First-principles data

Calculations on Cs2NiPdC4N4Br2 (I4/mmm) with PBEsol (remark: doubtful) yield an effective mass of electrons of 0.68 m₀. With PBEsol, we obtain for CdZnGe2O6 (C2/c) an effective mass of electrons of 0.28 m₀.